First-principles data

Crystal & Theory & Remark & Shortest N–N interatomic distance [angstrom] & Nearest-neighbor N-Ta distance (shortest) [angstrom] & Shortest Ta–Ta interatomic distance [angstrom] \\
\hline
(33-65) twinning boundary in the WC-type phase of TaN & r2SCAN & a lower structure may exist & 2.65 & 1.94 & 2.65 \\